Computed values

A neutral In antisite on the Ga site (site 1 of 2) in ordered In0.6Ga0.4P0.8As0.2 (Cm, monoclinic) (30-atom cell, from the pure elements) was studied in SCAN+rVV10 (remark: doubtful: it includes the strain energy of another functional's geometry), where its E_f equals 0.13 eV. Within SevenNet-0 (machine-learned potential), a neutral O vacancy defect in Ti2AlO (P63/mmc, hexagonal) (32-atom cell, from the pure elements) is found to have an E_f of 5.11 eV. Within hybrid DFT (HSE06), a neutral Ir vacancy defect (site 1 of 3) in RuIr3 (C2/m, monoclinic) (32-atom cell, Ir-rich) (remark: doubtful: it includes the strain energy of another functional's geometry) is found to have an E_f of 2.89 eV. Within rVV10, a neutral F interstitial in W3SnS7Se (P3m1, trigonal) (36-atom cell, from the pure elements) is found to have an E_f of 0.61 eV. A neutral Pb vacancy defect in Pb3Mn3P2TeO14 (P321, trigonal) (46-atom cell, from the pure elements) was studied in hybrid DFT (HSE06) (remark: not the ground state), where its E_f equals 3.23 eV. Within DFT (r2SCAN), a neutral N interstitial in HfCo2P2 (P-3m1) (30-atom cell, from the pure elements) (remark: doubtful) is found to have an E_f of 1.21 eV. Within MACE-MPA-0 (machine-learned potential), a neutral Cu vacancy defect in BaCuAs (P213, cubic) (24-atom cell, from the pure elements) is found to have an E_f of 0.20 eV. Within DFT (r2SCAN), a neutral Mo vacancy in MoO3 (Pnna) (32-atom cell, O-rich) (remark: doubtful: it includes the strain energy of another functional's geometry) is found to have an E_f of 3.51 eV.